First-principles data

pristine m-ZrO₂(1̄11) after substitution of S for 1.5 O/nm², reaction O(surface) + H2S(g) → S(surface) + H2O(g), lateral cell area of 1.33 nm² / rev-vdW-DF2//r²SCAN+rVV10 (remark: not checked against measurements) / mean energy of reaction for building up this coverage from zero: -0.29 eV / mean reaction energy between 0.8 nm⁻² and this coverage: -0.22 eV
Si(110), with one H on each top Si atom, after adsorbing 3.2 HCl per nm², reaction HCl(g) → HCl(surface, split or whole), 1.25 nm² cell / rev-vdW-DF2//r²SCAN+rVV10 (remark: r2SCAN+rVV10 missed its lab check on metals; a rebuilt layer, which a real surface needn't reach) / mean energy of reaction for building up this coverage from zero: -0.59 eV / mean reaction energy between 2.4 nm⁻² and this coverage: -0.40 eV
Si0.5Ge0.5(100), with OH on each dimer's Si and H on its Ge, on alternate sides of the row, after replacing 0.8 OH per nm² by F, reaction OH(surface) + 1/2 F2(g) → F(surface) + 1/2 O2(g) + 1/2 H2(g), 1.23 nm² cell / r²SCAN+rVV10 (remark: this method missed its lab check on metals; one random arrangement of the alloy) / mean energy of reaction for building up this coverage from zero: -0.73 eV
F adsorbed on clean Al(110), coverage 13.3 nm⁻², reaction F(g) → F(surface), lateral cell area of 0.90 nm² / rev-vdW-DF2//r²SCAN+rVV10 (remark: r2SCAN+rVV10 missed its lab check; a rebuilt layer, which a real surface needn't reach) / mean energy of reaction for building up this coverage from zero: -5.76 eV
previously bare (111) facet of bixbyite-phase In₂O₃ on which O atoms at an areal density of 6.8 nm⁻² have each been replaced with 2 Cl, reaction O(surface) + 2 HCl(g) → 2 Cl(surface) + H2O(g), lateral cell area of 1.78 nm² / (RPA+rSE)@PBEsol//r²SCAN+rVV10 (remark: not checked against measurements; a rebuilt layer, which a real surface needn't reach) / mean energy of reaction for building up this coverage from zero: -1.34 eV
initially bare Mo(110), after adsorbing 14.3 N per nm², reaction N(g) → N(surface), 0.84 nm² cell / r²SCAN+rVV10 (remark: this method missed its lab check; a rebuilt layer, which a real surface needn't reach) / mean energy of reaction for building up this coverage from zero: -6.24 eV
rearranged form of amorphous Al2O3 with F, after replacing 1.8 O per nm² by 2 F each, reaction O(surface) + 2 HF(g) → 2 F(surface) + H2O(g), 1.11 nm² cell / RPBE//r²SCAN+rVV10 (remark: not checked against measurements; a rebuilt layer, which a real surface needn't reach; one patch of a glass that a learned potential made) / mean energy of reaction for building up this coverage from zero: -1.12 eV / mean reaction energy between 0.9 nm⁻² and this coverage: -1.00 eV
TiN(100) surface carrying 5.6 adsorbed chlorine atoms per nm², with no adsorbates beforehand, reaction 1/2 Cl2(g) → Cl(surface), lateral cell area of 0.71 nm² / r²SCAN+rVV10 (remark: not checked against measurements) / mean energy of reaction for building up this coverage from zero: -2.61 eV / mean reaction energy between 2.8 nm⁻² and this coverage: -2.48 eV
hydroxylated monoclinic HfO₂ (1̄11) slab, 2.3 terminal OH and 2.3 bridging OH per nm², 4.6 OH per nm² replaced by F, reaction OH(surface) + HF(g) → F(surface) + H2O(g), lateral cell area of 1.31 nm² / r²SCAN+rVV10 (remark: not checked against measurements) / mean energy of reaction for building up this coverage from zero: -0.44 eV / mean reaction energy between 3.1 nm⁻² and this coverage: -0.36 eV
initially bare InP(110), after adsorbing 0.7 HCl per nm², reaction HCl(g) → HCl(surface, split or whole), 1.47 nm² cell / r²SCAN+rVV10 (remark: this method missed its lab check on metals) / mean energy of reaction for building up this coverage from zero: -1.53 eV
initially bare AlN(10-10), after adsorbing 8.6 Cl per nm², reaction HCl(g) → Cl(surface) + 1/2 H2(g), 0.93 nm² cell / HSE06//r²SCAN+rVV10 (remark: not checked against measurements; a rebuilt layer, which a real surface needn't reach) / mean energy of reaction for building up this coverage from zero: -0.42 eV
S adsorbed on clean Cu(110), coverage 5.6 nm⁻², reaction 1/2 S2(g) → S(surface), lateral cell area of 0.72 nm² / rev-vdW-DF2//r²SCAN+rVV10 (remark: r2SCAN+rVV10 missed its lab check) / mean energy of reaction for building up this coverage from zero: -2.39 eV / mean reaction energy between 2.8 nm⁻² and this coverage: -2.34 eV
α-cristobalite SiO₂(101) with 4.9 single silanols per nm², after replacing 2.5 OH per nm² by F, reaction OH(surface) + HF(g) → F(surface) + H2O(g), lateral cell area of 1.63 nm² / RPBE//r²SCAN+rVV10 (remark: not checked against measurements) / mean energy of reaction for building up this coverage from zero: -0.42 eV / mean reaction energy between 1.2 nm⁻² and this coverage: -0.41 eV
initially bare Ge(100), with buckled dimers (p(2×2)), after adsorbing 3.1 N per nm², reaction 1/2 N2(g) → N(surface), 1.28 nm² cell / rev-vdW-DF2//r²SCAN+rVV10 (remark: r2SCAN+rVV10 missed its lab check on metals; a rebuilt layer, which a real surface needn't reach) / mean energy of reaction for building up this coverage from zero: 0.15 eV / mean reaction energy between 1.6 nm⁻² and this coverage: 0.06 eV
Cl adsorbed on clean Pt(110), coverage 2.3 nm⁻², reaction Cl(g) → Cl(surface), lateral cell area of 0.87 nm² / rev-vdW-DF2//r²SCAN+rVV10 (remark: r2SCAN+rVV10 missed its lab check; its electronic state is in doubt; r2SCAN+rVV10's magnetism here may be an artefact) / mean energy of reaction for building up this coverage from zero: -3.42 eV
initially bare wurtzite ZnO(10-10), after adsorbing 1.5 HBr per nm², reaction HBr(g) → HBr(surface, split or whole), 1.34 nm² cell / r²SCAN+rVV10 (remark: not checked against measurements) / mean energy of reaction for building up this coverage from zero: -2.56 eV / mean reaction energy between 0.7 nm⁻² and this coverage: -2.70 eV